* the reaction CH3NC(CH3)NCH* → CH3NC(CH3)NC* + H* on Ru(0001): optB88-vdW//rev-vdW-DF2 (remark: not checked against measurements) reaction energy for separately adsorbed reactants and products -0.08 eV